First-principles data

compound & space group & system & functional & remark & result \\
\hline
InAu$_{2}$Sb & R$\bar{3}$m & +0.8% strain applied along the [1$\bar{1}$00] axis & LDA & doubtful: it relaxed to a cell whose proportions differ from the given one's by over 8% & density of states within about 0.2 eV of the Fermi level 0.395 states/eV per atom; mean Fermi velocity 11.32 10⁵ m/s; energy relative to the unstrained cell 0.146 meV/atom; uniaxial stress, positive in tension 0.194 GPa \\
CsCl-type RhZn & - & cell parameters taken from RhAl & LDA & without LO-TO splitting & highest zone-center phonon frequency 239 cm-1 \\
alpha-W$_{2}$C & P$\bar{3}$m1 & - & PBEsol & - & volume 12 Å³/atom \\
Bi2Te3-type In2Te3 & R-3m & +3% uniaxial strain along [11-20] & HSE06+D3(BJ) & - & density of states within about 0.2 eV of the Fermi level 0.169 states/eV per atom; energy relative to the unstrained cell 5.381 meV/atom; uniaxial stress, positive in tension 1.871 GPa \\
TiCu$_{3}$ & P4/mmm & - & PET-OMAD-S (machine-learned potential) & - & elastic constant C44 93.64 GPa; Poisson's ratio (Hill average) 0.347; longitudinal speed of sound in a polycrystal 5.030 km/s; transverse speed of sound in a polycrystal 2.437 km/s; elastic Debye temperature 351.8 K \\
HfRu$_{2}$P$_{2}$ & I4/mmm & - & MACE-MPA-0 (machine-learned potential) & - & lowest optical phonon at the zone centre (negative if imaginary) 69.86 cm⁻¹ \\
Nb$_{2}$AlSiGe & Imm2 & - & HSE06 & - & calculated band gap 0.0 eV \\
LiCN & Pnma & - & HSE06+BSE & - & binding energy of the lowest direct exciton 3.515 eV; energy of the lowest bright exciton 3.953 eV; refractive index at 589 nm with excitons 1.520 \\